First-principles data

Sn5GeAs6 [Cm]
functional: HSE06+D3(BJ)
remark: doubtful: it includes the strain energy of another functional's geometry
alloy formation enthalpy from the C2/m parent compounds GeAs and SnAs: 8.145 meV per atom